1. K2MgH3F (Immm): r²SCAN (remark: without LO-TO splitting) highest optical phonon frequency at Γ 1225 cm⁻¹
2. ZrVI6 (P-31m), at 8 GPa: PBEsol+DMFT (remark: not the ground state) theoretical E_g 0.64 eV
3. Ca₃Ga₂O₆ (I4/mmm, tetragonal): r²SCAN+D3(BJ)-ATM (remark: without LO-TO splitting) highest optical phonon frequency at Γ 708 cm⁻¹
4. ε-indium sulfide, ε_biax = -2% in the (112̄0) plane: r²SCANh theoretical E_g 1.75 eV; vs lab value: unstrained In2S3 (β, I41/amd): band gap 2.0 eV
5. Ta₂AlCo₅ (C222, orthorhombic), +2.4% [100] uniaxial strain: r²SCAN volume per atom 12.8 Å³/atom
6. 3R-copper indium oxide, +1% uniaxial deformation along [0001], cell otherwise fixed: evGW@r²SCAN theoretical E_g 2.01 eV
7. TiPdRhGa (I4̄m2, tetragonal): HSE average DOS within approximately ±0.2 eV of the Fermi level 0.138 states/eV per atom
8. Mn₅Fe₃ (R32, rhombohedral): MEAM (force field) bulk elastic modulus 142 GPa